| Compound | Space group | Method | Remark | Energy of mixing from V3Sn and Nb3Sn in the Pm-3n structure [meV/atom] |
|---|---|---|---|---|
| Nb2 Sn1 V1 | Ama2 | r2SCAN meta-GGA | doubtful: it includes the strain energy of another functional's geometry | 33.76 |